{"compound": "amorphous InGaZnO4 quenched at 270 K/ps", "system": "In atom (with a share of the trapped electrons; neighbours O at 2.10, 2.13, 2.31 and 2.34 Å; nearest metal Zn at 2.85 Å; 2.83 Å from the defect) at interstitial H (charge -1; as a hydroxyl; nearest metals Zn at 2.5 Å, Ga at 2.6 Å, Zn at 2.6 Å, Ga at 2.8 Å and In at 2.8 Å)", "method": "HSE06 on r2SCAN geometries", "remark": "such values missed their lab check, which had only other elements; a learned potential made the glass; it may ionize in a larger cell; metals trap two of the electrons, and in HSE06 such forms are almost never as stable as charge +1", "¹¹⁵In nuclear quadrupole coupling constant (C_Q) [MHz]": -281, "quadrupolar asymmetry": 0.35}